compound  system  functional  remark  result
isolated neutral As–Cs atom pair  lowest electronic state found, relative to the separated-atom limit  scalar-relativistic MP2  not checked against measurements  pair potential V(r) at r = 2.2 Å 1.837 eV; pair potential V(r) at r = 2.4 Å 0.796 eV; pair potential V(r) at r = 2.6 Å -0.032 eV; pair potential V(r) at r = 2.8 Å -0.560 eV
isolated neutral C–Al atom pair  lowest electronic state found, relative to the separated-atom limit  scalar-relativistic r²SCAN  not checked against measurements  pair potential V(r) at r = 0.07 Å 10149.2 eV; pair potential V(r) at r = 0.1 Å 6034.0 eV; pair potential V(r) at r = 0.125 Å 4238.2 eV; pair potential V(r) at r = 0.15 Å 3128.1 eV; pair potential V(r) at r = 0.2 Å 1899.1 eV; pair potential V(r) at r = 0.25 Å 1258.6 eV
an isolated pair of neutral As and Bi atoms  lowest electronic state found, relative to the separate atoms  scalar-relativistic ωB97M-V  not checked against measurements; lacks spin-orbit coupling, which matters here  pair potential V(r) at r = 1.1 Å 150.3 eV; pair potential V(r) at r = 1.2 Å 96.70 eV; pair potential V(r) at r = 1.3 Å 62.72 eV; pair potential V(r) at r = 1.4 Å 40.55 eV; pair potential V(r) at r = 1.5 Å 25.74 eV; pair potential V(r) at r = 1.6 Å 15.72 eV
an isolated pair of neutral Be and Ag atoms  lowest electronic state found, relative to the separate atoms  scalar-relativistic MP2  not checked against measurements  pair potential V(r) at r = 1.5 Å 2.361 eV; pair potential V(r) at r = 1.6 Å 0.922 eV; pair potential V(r) at r = 1.8 Å -0.638 eV; pair potential V(r) at r = 2 Å -1.185 eV
isolated neutral Li–Pb atom pair  lowest electronic state found, relative to the separated-atom limit  scalar-relativistic r²SCAN  not checked against measurements; lacks spin-orbit coupling, which matters here  pair potential V(r) at r = 2.2 Å -1.134 eV
isolated neutral Zn–Ag atom pair  lowest electronic state found, relative to the separated-atom limit  scalar-relativistic ωB97M-V  not checked against measurements  pair potential V(r) at r = 0.3 Å 8817.8 eV; pair potential V(r) at r = 0.35 Å 5910.6 eV; pair potential V(r) at r = 0.4 Å 4112.8 eV; pair potential V(r) at r = 0.45 Å 2969.8 eV; pair potential V(r) at r = 0.5 Å 2134.3 eV; pair potential V(r) at r = 0.6 Å 1121.3 eV
an isolated pair of neutral Ti and Os atoms  lowest electronic state found, relative to the separate atoms  scalar-relativistic MP2  not checked against measurements  pair potential V(r) at r = 0.4 Å 4277.0 eV; pair potential V(r) at r = 0.45 Å 2989.8 eV; pair potential V(r) at r = 0.5 Å 2146.1 eV; pair potential V(r) at r = 0.6 Å 1174.2 eV; pair potential V(r) at r = 0.7 Å 660.0 eV; pair potential V(r) at r = 0.8 Å 372.2 eV
an isolated pair of neutral F and Ar atoms  lowest electronic state found, relative to the separate atoms  scalar-relativistic CCSD(T)  not checked against measurements  pair potential V(r) at r = 0.35 Å 1063.3 eV; pair potential V(r) at r = 0.4 Å 777.1 eV; pair potential V(r) at r = 0.45 Å 588.3 eV; pair potential V(r) at r = 0.5 Å 450.6 eV; pair potential V(r) at r = 0.6 Å 254.8 eV; pair potential V(r) at r = 0.7 Å 143.3 eV
an isolated pair of neutral Ar and Hf atoms  lowest electronic state found, relative to the separate atoms  scalar-relativistic r²SCAN  not checked against measurements  pair potential V(r) at r = 0.7 Å 563.9 eV; pair potential V(r) at r = 0.8 Å 346.3 eV; pair potential V(r) at r = 0.9 Å 216.7 eV
an isolated pair of neutral Kr and Ta atoms  lowest electronic state found, relative to the separate atoms  scalar-relativistic CCSD(T)  not checked against measurements; lacks spin-orbit coupling, which matters here  pair potential V(r) at r = 1.1 Å 143.8 eV; pair potential V(r) at r = 1.2 Å 95.90 eV; pair potential V(r) at r = 1.3 Å 64.51 eV; pair potential V(r) at r = 1.4 Å 43.89 eV; pair potential V(r) at r = 1.5 Å 29.94 eV; pair potential V(r) at r = 1.6 Å 20.51 eV
isolated neutral Rh–Cs atom pair  lowest electronic state found, relative to the separated-atom limit  scalar-relativistic CCSD(T)  not checked against measurements  pair potential V(r) at r = 0.35 Å 9136.2 eV; pair potential V(r) at r = 0.4 Å 6332.4 eV; pair potential V(r) at r = 0.45 Å 4584.6 eV; pair potential V(r) at r = 0.5 Å 3403.9 eV; pair potential V(r) at r = 0.6 Å 1930.6 eV; pair potential V(r) at r = 0.7 Å 1118.7 eV
an isolated pair of neutral Fe and Tc atoms  lowest electronic state found, relative to the separate atoms  scalar-relativistic PBE0  not checked against measurements  pair potential V(r) at r = 0.25 Å 11317.7 eV; pair potential V(r) at r = 0.3 Å 7313.3 eV; pair potential V(r) at r = 0.35 Å 4892.7 eV; pair potential V(r) at r = 0.4 Å 3408.5 eV; pair potential V(r) at r = 0.45 Å 2432.1 eV; pair potential V(r) at r = 0.5 Å 1778.6 eV
isolated neutral Ar–Nb atom pair  lowest electronic state found, relative to the separated-atom limit  scalar-relativistic LDA  not checked against measurements  pair potential V(r) at r = 0.25 Å 7979.0 eV; pair potential V(r) at r = 0.3 Å 5250.5 eV; pair potential V(r) at r = 0.35 Å 3660.7 eV; pair potential V(r) at r = 0.4 Å 2570.0 eV; pair potential V(r) at r = 0.45 Å 1827.4 eV; pair potential V(r) at r = 0.5 Å 1340.1 eV
an isolated pair of neutral V and Bi atoms  lowest electronic state found, relative to the separate atoms  scalar-relativistic r²SCAN  not checked against measurements; r2SCAN's free V atom has a configuration that isn't the lowest in CCSD(T); lacks spin-orbit coupling, which matters here  pair potential V(r) at r = 1.6 Å 16.70 eV; pair potential V(r) at r = 1.8 Å 6.335 eV; pair potential V(r) at r = 2 Å 1.429 eV; pair potential V(r) at r = 2.2 Å -0.815 eV; pair potential V(r) at r = 2.4 Å -1.663 eV
isolated neutral H–Ga atom pair  lowest electronic state found, relative to the separated-atom limit  scalar-relativistic LDA  not checked against measurements  pair potential V(r) at r = 1.2 Å -1.160 eV; pair potential V(r) at r = 1.3 Å -2.167 eV
isolated neutral Ne–Rh atom pair  lowest electronic state found, relative to the separated-atom limit  scalar-relativistic ωB97M-V  not checked against measurements  pair potential V(r) at r = 1.1 Å 45.13 eV; pair potential V(r) at r = 1.2 Å 28.72 eV; pair potential V(r) at r = 1.3 Å 18.10 eV; pair potential V(r) at r = 1.4 Å 11.29 eV; pair potential V(r) at r = 1.5 Å 7.044 eV; pair potential V(r) at r = 1.6 Å 4.414 eV
an isolated pair of neutral Zn and Os atoms  lowest electronic state found, relative to the separate atoms  scalar-relativistic LDA  not checked against measurements  pair potential V(r) at r = 0.35 Å 7938.1 eV; pair potential V(r) at r = 0.4 Å 5371.5 eV; pair potential V(r) at r = 0.45 Å 3766.8 eV; pair potential V(r) at r = 0.5 Å 2706.5 eV; pair potential V(r) at r = 0.6 Å 1428.8 eV; pair potential V(r) at r = 0.7 Å 774.9 eV
an isolated pair of neutral B and Hf atoms  lowest electronic state found, relative to the separate atoms  scalar-relativistic ωB97M-V  not checked against measurements  pair potential V(r) at r = 0.45 Å 772.4 eV; pair potential V(r) at r = 0.5 Å 561.8 eV; pair potential V(r) at r = 0.6 Å 315.5 eV
an isolated pair of neutral Zn and Tl atoms  lowest electronic state found, relative to the separate atoms  scalar-relativistic MP2  not checked against measurements; lacks spin-orbit coupling, which matters here  pair potential V(r) at r = 1.1 Å 129.7 eV; pair potential V(r) at r = 1.2 Å 82.35 eV; pair potential V(r) at r = 1.3 Å 52.78 eV; pair potential V(r) at r = 1.4 Å 34.20 eV; pair potential V(r) at r = 1.5 Å 22.28 eV; pair potential V(r) at r = 1.6 Å 14.47 eV
an isolated pair of neutral Ar and Sn atoms  lowest electronic state found, relative to the separate atoms  scalar-relativistic ωB97M-V  not checked against measurements  pair potential V(r) at r = 0.25 Å 9395.9 eV; pair potential V(r) at r = 0.3 Å 6274.8 eV; pair potential V(r) at r = 0.35 Å 4250.2 eV; pair potential V(r) at r = 0.4 Å 2985.4 eV; pair potential V(r) at r = 0.45 Å 2169.2 eV; pair potential V(r) at r = 0.5 Å 1621.3 eV
isolated neutral V–Nb atom pair  lowest electronic state found, relative to the separated-atom limit  scalar-relativistic Hartree-Fock  not checked against measurements  pair potential V(r) at r = 0.25 Å 9766.9 eV; pair potential V(r) at r = 0.3 Å 6504.1 eV; pair potential V(r) at r = 0.35 Å 4357.1 eV; pair potential V(r) at r = 0.4 Å 3016.7 eV; pair potential V(r) at r = 0.45 Å 2168.9 eV; pair potential V(r) at r = 0.5 Å 1594.9 eV
isolated neutral Ne–Ti atom pair  lowest electronic state found, relative to the separated-atom limit  scalar-relativistic r²SCAN  not checked against measurements  pair potential V(r) at r = 0.4 Å 984.3 eV; pair potential V(r) at r = 0.45 Å 713.7 eV; pair potential V(r) at r = 0.5 Å 515.8 eV; pair potential V(r) at r = 0.6 Å 281.3 eV
isolated neutral Ga–Ba atom pair  lowest electronic state found, relative to the separated-atom limit  scalar-relativistic LDA  not checked against measurements  pair potential V(r) at r = 1.3 Å 56.34 eV; pair potential V(r) at r = 1.4 Å 38.50 eV; pair potential V(r) at r = 1.5 Å 26.30 eV; pair potential V(r) at r = 1.6 Å 17.92 eV; pair potential V(r) at r = 1.8 Å 8.143 eV; pair potential V(r) at r = 2 Å 3.399 eV
isolated neutral B–Ca atom pair  lowest electronic state found, relative to the separated-atom limit  scalar-relativistic Hartree-Fock  not checked against measurements  pair potential V(r) at r = 0.1 Å 7542.2 eV; pair potential V(r) at r = 0.125 Å 5316.3 eV; pair potential V(r) at r = 0.15 Å 3946.3 eV; pair potential V(r) at r = 0.2 Å 2382.5 eV; pair potential V(r) at r = 0.25 Å 1529.6 eV; pair potential V(r) at r = 0.3 Å 1021.8 eV
isolated neutral Mg–W atom pair  lowest electronic state found, relative to the separated-atom limit  scalar-relativistic MP2  not checked against measurements; lacks spin-orbit coupling, which matters here  pair potential V(r) at r = 1.6 Å 11.01 eV; pair potential V(r) at r = 1.8 Å 5.369 eV; pair potential V(r) at r = 2 Å 2.253 eV; pair potential V(r) at r = 2.2 Å 0.521 eV; pair potential V(r) at r = 2.4 Å -0.286 eV; pair potential V(r) at r = 2.6 Å -0.575 eV
an isolated pair of neutral Ba and Ir atoms  lowest electronic state found, relative to the separate atoms  scalar-relativistic Hartree-Fock  not checked against measurements  pair potential V(r) at r = 0.9 Å 545.1 eV; pair potential V(r) at r = 1 Å 342.4 eV; pair potential V(r) at r = 1.1 Å 215.0 eV
isolated neutral Na–Si atom pair  lowest electronic state found, relative to the separated-atom limit  scalar-relativistic CCSD(T)  not checked against measurements  pair potential V(r) at r = 1.4 Å 9.769 eV; pair potential V(r) at r = 1.5 Å 7.133 eV; pair potential V(r) at r = 1.6 Å 5.066 eV; pair potential V(r) at r = 1.8 Å 2.101 eV; pair potential V(r) at r = 2 Å 0.292 eV; pair potential V(r) at r = 2.2 Å -0.707 eV
isolated neutral As–Au atom pair  lowest electronic state found, relative to the separated-atom limit  scalar-relativistic ωB97M-V  not checked against measurements  pair potential V(r) at r = 1.4 Å 31.37 eV; pair potential V(r) at r = 1.5 Å 18.80 eV; pair potential V(r) at r = 1.6 Å 10.74 eV; pair potential V(r) at r = 1.8 Å 2.318 eV; pair potential V(r) at r = 2 Å -0.947 eV; pair potential V(r) at r = 2.2 Å -1.998 eV
isolated neutral Ca–Mn atom pair  lowest electronic state found, relative to the separated-atom limit  scalar-relativistic MP2  not checked against measurements  pair potential V(r) at r = 0.6 Å 534.1 eV; pair potential V(r) at r = 0.7 Å 289.3 eV; pair potential V(r) at r = 0.8 Å 166.5 eV; pair potential V(r) at r = 0.9 Å 102.5 eV; pair potential V(r) at r = 1 Å 64.37 eV; pair potential V(r) at r = 1.1 Å 39.94 eV
an isolated pair of neutral Rb and Cd atoms  lowest electronic state found, relative to the separate atoms  scalar-relativistic PBE0  not checked against measurements  pair potential V(r) at r = 1.3 Å 61.91 eV; pair potential V(r) at r = 1.4 Å 42.87 eV; pair potential V(r) at r = 1.5 Å 30.09 eV; pair potential V(r) at r = 1.6 Å 21.41 eV; pair potential V(r) at r = 1.8 Å 11.36 eV; pair potential V(r) at r = 2 Å 6.399 eV
isolated neutral He–Sr atom pair  lowest electronic state found, relative to the separated-atom limit  scalar-relativistic r²SCAN  not checked against measurements  pair potential V(r) at r = 0.7 Å 78.60 eV; pair potential V(r) at r = 0.8 Å 51.98 eV; pair potential V(r) at r = 0.9 Å 35.74 eV; pair potential V(r) at r = 1 Å 25.12 eV; pair potential V(r) at r = 1.1 Å 17.78 eV; pair potential V(r) at r = 1.2 Å 12.58 eV
isolated neutral Ru–Re atom pair  lowest electronic state found, relative to the separated-atom limit  scalar-relativistic Hartree-Fock  not checked against measurements; lacks spin-orbit coupling, which matters here  pair potential V(r) at r = 1.8 Å 6.912 eV; pair potential V(r) at r = 2 Å 3.774 eV